We ran DFT-r2SCAN on Zr2Tc2C3 in C2/m and found that its total magnetic moment per atom is 0.0 μB per atom.
We ran DFT-r2SCAN on K6NiPtH2S4O12Cl4 in Cm and found that its total magnetic moment per atom is 0.0 μB per atom.
We ran r2SCAN+rVV10 on Al$_8$O$_7$Cl$_8$ in P$\bar{1}$ and found that its total magnetic moment per atom is 0.0 μB per atom.
We ran r2SCANh on Cs$_3$LiCu$_2$Te$_2$S in Cmcm and found that its total magnetic moment per atom is 0.0 μB per atom.
We ran DFT-r2SCAN on Mg2Zr6N9 in C2/m and found that its total magnetic moment per atom is 0.0 μB per atom.
When ordered Mg$_{0.2}$Zn$_{0.8}$O in I$\bar{4}$ is calculated with DFT-r2SCAN, the total magnetic moment per atom is 0.0 μB per atom.
We ran DFT-r2SCAN on LiAlSnSiN$_4$ in I$\bar{4}$ and found that its total magnetic moment per atom is 0.0 μB per atom.
When Ba$_4$Sr$_4$CaCd$_3$Mo$_4$O$_{24}$ in P$\bar{1}$ is calculated with DFT-r2SCAN, the total magnetic moment per atom is 0.0 μB per atom.
When Ni$_6$RuZn in P$\bar{6}$m2 is calculated with DFT-r2SCAN, the total magnetic moment per atom is 0.6 μB per atom.
We ran DFT-r2SCAN on La$_4$Ga$_3$IrO$_{12}$ in P2$_1$/c and found that its total magnetic moment per atom is 0.0 μB per atom.
When C14 HfAl2 in P63/mmc is calculated with DFT-r2SCAN, the total magnetic moment per atom is 0.0 μB per atom.
When Ta$_2$RuAu in Pmma is calculated with DFT-r2SCAN, the total magnetic moment per atom is 0.0 μB per atom.
When Ag$_3$Ga$_3$W$_2$O$_{12}$ in Ia$\bar{3}$d is calculated with DFT-r2SCAN, the total magnetic moment per atom is 0.0 μB per atom.
We ran DFT-r2SCAN on TlAgThS$_3$ in Cmcm and found that its total magnetic moment per atom is 0.0 μB per atom.
We ran DFT-r2SCAN on CuRuO4 in Cmmm and found that its total magnetic moment per atom is 0.0 μB per atom.
When Ra$_2$VO$_2$N$_2$H in Pnma is calculated with r2SCAN+D4, the total magnetic moment per atom is 0.0 μB per atom.
When Ag$_4$TeO$_5$ in C2/c is calculated with DFT-r2SCAN, the total magnetic moment per atom is 0.0 μB per atom.
We ran r2SCAN+rVV10 on YAlI6 in Fdd2 and found that its total magnetic moment per atom is 0.0 μB per atom.
We ran DFT-r2SCAN on Li$_3$Sc$_5$Co$_4$ in P4/mmm and found that its total magnetic moment per atom is 0.1 μB per atom.
When RhSn in P6/mmm is calculated with DFT-r2SCAN, the total magnetic moment per atom is 0.0 μB per atom.
We ran DFT-r2SCAN on NaLa$_2$Sb$_3$O$_{11}$ in Pn$\bar{3}$ and found that its total magnetic moment per atom is 0.0 μB per atom.
We ran r2SCAN+rVV10 on CsTaW$_6$S$_{14}$ in P$\bar{6}$ and found that its total magnetic moment per atom is 0.0 μB per atom.
We ran DFT-r2SCAN on MgNi$_4$As$_2$ in P4$_2$/mnm and found that its total magnetic moment per atom is 0.0 μB per atom.
When B5C3N4 in R-3m is calculated with DFT-r2SCAN, the total magnetic moment per atom is 0.0 μB per atom.
We ran DFT-HSE06 on CdHfTa$_2$O$_8$ in C2/c and found that its total magnetic moment per atom is 0.0 μB per atom.
When CsBiTe$_2$ in P$\bar{3}$m1 is calculated with r2SCAN+rVV10, the total magnetic moment per atom is 0.0 μB per atom.
When MgIn2Ti(BO3)4 in R-3 is calculated with DFT-HSE06, the total magnetic moment per atom is 0.0 μB per atom.
We ran r2SCAN+rVV10 on BaTa$_{26}$W$_{20}$As$_4$ in P4/mmm and found that its total magnetic moment per atom is 0.0 μB per atom.
We ran DFT-r2SCAN on WP (tungsten monophosphide) in I4$_1$md and found that its total magnetic moment per atom is 0.0 μB per atom.
We ran DFT-r2SCAN on Ru$_5$OsAl$_7$ in I4mm and found that its total magnetic moment per atom is 0.0 μB per atom.
We ran DFT-HSE06 on GeWO4 in P213 and found that its total magnetic moment per atom is 0.0 μB per atom.
When CdMn3Te4 in P-43m is calculated with r2SCAN+rVV10, the total magnetic moment per atom is 0.0 μB per atom.